First-principles data

1. ZnIr2Se4 [Fd-3m], (100) surface: r2SCAN+rVV10 surface energy σ 1.11 J/m^2
2. zinc silicate-II: r²SCAN D$_{calc}$ 4.67 g cm⁻³, E$_{coh}$ 4.96 eV/atom [experiment: Zn2SiO4 (willemite, R-3): density 4 g/cm³ (specific gravity of mineral)]
3. CuHgCdInTe$_4$ [I-4], temperature: 600, bands: hse06, carriers: holes, doping: 19: AMSET without the carriers' screening of phonons (r2SCAN's bands fitted to HSE06's, with spin-orbit coupling) hole mobility at 600 K (AMSET) 39 cm² V⁻¹ s⁻¹, μ$_h$ (AMSET, 600 K, second-best axis) 37 cm² V⁻¹ s⁻¹, fraction of hole scattering due to polar phonons in the pure crystal at 600 K 94 %, Fröhlich scattering rate for holes in the pristine material at 600 K 83.7 per ps, hole mobility at p = 10¹⁹ cm⁻³ and 600 K (AMSET) 34 cm² V⁻¹ s⁻¹, AMSET-predicted p-type electrical conductivity at a carrier density of 10¹⁹ cm⁻³ and T = 600 K 55 S/cm
4. Cd$_2$Te$_3$O$_8$ [C2]: r²SCAN bulk modulus K 31 GPa
5. Cs$_2$ZnSnS$_4$ [C2/c]: HSE06 calculated minimum direct energy gap 2.57 eV
6. Sc$_4$MgRu$_5$ [P4/mmm]: r²SCAN (remark: the magnetic order is undecided) max. atomic moment 0.27 Bohr magnetons, J$_s$ 0.05 T, absolute DOS spin polarization at E$_F$ 22 %, min(E$_{non}$-FM) − E$_{FM}$ 0.0 meV per magnetic atom
7. Li6Zn2In4Ga8Se12S5 [P-3m1]: r2SCAN with independent particles and HSE06's gap spread in the absorption edge across light polarizations 1.17 eV, electronic contribution to the relative permittivity at the independent-particle level 6.63, maximum theoretical power conversion efficiency (PCE) of a solar absorber layer 500 nm thick 23.1 %, optical absorption coefficient α at 589 nm 1.41 per μm
8. In$_2$GaAl$_2$O$_6$N [P6$_3$mc], temperature: 300: r²SCAN c-axis lattice thermal conductivity at room temperature from the Boltzmann transport equation with r2SCAN 18.45 W/m·K
9. Ca$_2$SiO$_3$(CN$_2$) [P-62m]: PBE0 calculated minimum direct energy gap 5.82 eV, D$_{calc}$ 2.59 g cm⁻³, energy above the lowest-energy combination of other phases 24 meV atom⁻¹
10. InAl$_2$Sb$_3$ [Imm2]: HSE06 calculated bandgap energy 1.58 eV
11. Ba$_2$InUS$_6$ [Pmn2$_1$]: r²SCAN bulk modulus K 50 GPa
12. InGa$_2$S$_3$(010) surface [Pnnm]: r2SCAN+rVV10 surface energy σ 0.61 J/m^2
13. CsKIn2Sb8 [Pmn21]: strained cells' stresses (r2SCAN+rVV10) AMSET input longitudinal modulus 43 GPa
14. SrPbDyTaO6 [P21/c]: r²SCAN cell volume per atom 14.4 Å3/atom
15. HgCdTe$_2$ [R3m], temperature: 300, doping: 20: r2SCAN with spin-orbit coupling conductivity effective mass at a hole concentration of 10²⁰ cm⁻³ and 300 K 0.60 mₑ, peak thermoelectric power factor (PF) for holes at room temperature with a constant relaxation time of 10 fs 4.5 μW/(cm K²), p-type PF_max (best axis, 300 K, τ = 10 fs) 4.6 μW/(cm K²)
16. Li$_3$Mg$_2$Si$_5$ [P4/mmm]: r²SCAN cell volume per atom 15.2 Å3/atom